Calculated properties

formula	space group	method	largest spin magnetic moment in an atom-centered sphere [μB]
Ni2ZnAsO6	P1	r2SCAN+U	1.64
NiCsAsO4	R-3	r2SCAN+U	1.72
Ba3Rh4Cu2 intermetallic	C2/m	r2SCAN	0.47
Nb6W5Mn intermetallic	Immm	r2SCAN	3.02
cobalt nickel arsenide CoNi5As	P4/mmm	r2SCAN	2.19
Li4GeIrO6	C2	r2SCAN	0.46
pyrochlore Ir2La2O7	-	r2SCAN	0.35
Hf2Mn intermetallic	P-3m1	r2SCAN	3.50